| Compound | Symmetry | Theory | Theoretical density [g/cc] | Formation energy ΔEcp relative to the most competing phases [meV atom⁻¹] | Atomisation energy per atom [eV atom⁻¹] | N(EF) [per eV per atom] |
|---|---|---|---|---|---|---|
| tetragonal BaRu2Ge2 | I4/mmm | r²SCAN | 7.56 | 26 | 4.99 | 0.37 |